{"formula": "bare Ru(0001)", "case": "C atom (in C5H5Ru; bonded to H, 2 C and Ru; one of 5 alike) of the adsorbed product of the step RuCp2 → Ru(C5H5)* + C5H5*, coverage 0.99 per nm²", "xc": "RPBE ΔSCF on r2SCAN+rVV10 geometries", "remark": "not checked against measurements; the product may have lower forms", "binding-energy shift ΔEB of the C 1s level from that of C bound to H, 2 C and Ru in gaseous Cp2Ru after addition of the adsorbate-free surface's work function φ [eV]": -0.64}
{"formula": "amorphous SiO2 with 4.1 OH per nm²", "case": "C atom (in C3H10N, which has no bond to the surface; bonded to 3 H and N; one of 3 alike) of reacted NMe3 (turned into C3H10N (with H from the slab, with no bond to the surface)), coverage 0.69 per nm²", "xc": "HSE06 ΔSCF on r2SCAN+rVV10 geometries", "remark": "not checked against measurements; one small patch, and a learned potential made the glass; the surface is metastable, as it has a lower form; other products may be lower", "core-level C 1s binding-energy shift (relative to C bonded to 3 H and N in gaseous NMe3) [eV]": 0.98}
{"formula": "clean Mo(110)", "case": "C atom (bonded to 2 H and 2 C, and to Mo of the surface) of intact adsorbed butanal, coverage 0.89 × 10¹⁴ cm⁻²", "xc": "r2SCAN ΔSCF on r2SCAN+rVV10 geometries", "remark": "not checked against measurements", "core-level C 1s binding-energy shift (relative to C bonded to 2 H and 2 C in gaseous butanal, 1.50 and 1.52 Å from its heavy neighbours, after adding the adsorbate-free surface's work function) [eV]": -1.41, "initial-state part of the C 1s shift (relative to C bonded to 2 H and 2 C in gaseous butanal, 1.50 and 1.52 Å from its heavy neighbours, after adding the adsorbate-free surface's work function) [eV]": 1.43, "final-state (screening) part of the C 1s shift (relative to C bonded to 2 H and 2 C in gaseous butanal, 1.50 and 1.52 Å from its heavy neighbours, after adding the adsorbate-free surface's work function) [eV]": -2.84}
{"formula": "pristine α-Al2O3(0001)", "case": "C atom (in CH3; bonded to 3 H, and to Al of the surface) of reacted SiHMe3 (split into C2H7Si (on Al and O) and CH3 (on Al)), coverage 0.73 × 10¹⁴ cm⁻²", "xc": "PBEsol ΔSCF on r2SCAN+rVV10 geometries", "remark": "not checked against measurements; other products may be lower", "core-level C 1s binding-energy shift (relative to C bonded to 3 H and Si in gaseous SiHMe3) [eV]": -1.75}
{"formula": "c-Si", "case": "defect pair of a substitutional Te impurity and a substitutional C impurity, charge 0, atom: C with 3 Si at 1.87 to 1.88 Å, part of the defect", "xc": "HSE06 ΔSCF on r2SCAN geometries", "remark": "such values missed their lab check; one k-point can split like atoms by about 0.3 eV", "C 1s core-level binding energy shift relative to substitutional C on the Si site in charge state 0 [eV]": -2.04}
{"formula": "hydroxylated m-HfO2(-111) with terminal and bridging OH coverages of 2.3 and 2.3 nm⁻²", "case": "C atom (bonded to H, N and C) of intact adsorbed pyrrole, coverage 0.76 × 10¹⁴ cm⁻²", "xc": "r2SCAN ΔSCF on r2SCAN+rVV10 geometries", "remark": "not checked against measurements", "core-level C 1s binding-energy shift (relative to C bonded to H, N and C in gaseous pyrrole) [eV]": -0.44, "initial-state part of the C 1s shift (relative to C bonded to H, N and C in gaseous pyrrole) [eV]": 0.87, "final-state (screening) part of the C 1s shift (relative to C bonded to H, N and C in gaseous pyrrole) [eV]": -1.31}
{"formula": "bare Ir(111)", "case": "C atom (bonded to H, 2 C and Hf; one of 5 alike) of intact adsorbed HfCp(NMe2)3, coverage 0.98 per nm²", "xc": "PBEsol ΔSCF on r2SCAN+rVV10 geometries", "remark": "not checked against measurements; the hole is probably overscreened in this small cell; a charge-transfer final state, so the main line may lie higher", "core-level C 1s binding-energy shift (relative to C bonded to H, 2 C and Hf in gaseous HfCp(NMe2)3, after adding the adsorbate-free surface's work function) [eV]": 0.73}
{"formula": "amorphous InGaZnO4 with 6.9 OH per nm²", "case": "C atom (in C3H9Si; bonded to 3 H and Si; one of 3 alike) of reacted SiMe3Cl (split into C3H9Si (on O) and Cl (on In)), coverage 0.86 per nm²", "xc": "PBEsol ΔSCF on r2SCAN+rVV10 geometries", "remark": "not checked against measurements; one small patch, and a learned potential made the glass; the surface is metastable, as it has a lower form; other products may be lower", "C 1s XPS chemical shift vs. C bonded to 3 H and one Si in gas-phase TMCS [eV]": -0.80}
{"formula": "β-Si3N4(0001) surface with 6.0 NH2 and 6.0 NH groups per nm²", "case": "C atom (bonded to 3 H and Al; one of 2 alike) of intact adsorbed AlMe2Cl, coverage 0.67 × 10¹⁴ cm⁻²", "xc": "HSE06 ΔSCF on r2SCAN+rVV10 geometries", "remark": "not checked against measurements", "C 1s CLS (reference: C bonded to 3 H and Al in AlMe2Cl gas) [eV]": -2.73}
{"formula": "clean W(110)", "case": "C atom (bonded to 3 H and Si; one of 3 alike) of intact adsorbed SiMe3Cl, coverage 0.88 × 10¹⁴ cm⁻²", "xc": "PBEsol ΔSCF on r2SCAN+rVV10 geometries", "remark": "not checked against measurements; at best metastable, as a reacted form is lower", "vacuum-referenced C 1s binding-energy shift (work function of the adsorbate-free surface added) vs. C bonded to 3 H and Si in gas-phase trimethylsilyl chloride [eV]": -0.93}
{"formula": "pristine NiSi(010) in the Pnma setting with b as the smallest lattice parameter", "case": "C atom (in C2H5; bonded to 2 H and C, and to Si of the surface) of reacted AlEt3 (split into C4H10Al (on Ni) and C2H5 (on Si)), coverage 0.89 × 10¹⁴ cm⁻²", "xc": "PBEsol ΔSCF on r2SCAN+rVV10 geometries", "remark": "not checked against measurements; the thin slab distorts; the surface is metastable, as it has a lower form; other products may be lower", "core-level C 1s binding-energy shift (relative to C bonded to 2 H, C and Al in gaseous AlEt3, after adding the adsorbate-free surface's work function) [eV]": -0.84}